rev-vdW-DF2 gives Si3H8 on Si-terminated NbSi2(10-12) with 6.5 Br atoms per nm² preadsorbed (1.53 nm² cell) (remark: the surface itself rearranges; an adsorbed state may be short-lived) a longest Si-H bond length within the adsorbate of 1.50 Å and a Si-Si bond length within the adsorbate of 2.35 Å. rev-vdW-DF2 predicts that Si2H6 adsorbed on Si-terminated Mo3Si(110) precovered with 8.9 Cl per nm² (1.35 nm² cell) (remark: an adsorbed state may be short-lived) has a longest Si-H bond length within the adsorbate of 1.50 Å and a Si-Si bond length within the adsorbate of 2.34 Å. rev-vdW-DF2 predicts that Si3H8 adsorbed on silicon-terminated IrSi(011) (lattice axes b < a < c) with a precoverage of 8.9 Cl per nm² (1.57 nm² cell) has a longest Si-H bond length within the adsorbate of 1.50 Å and a Si-Si bond length within the adsorbate of 2.35 Å.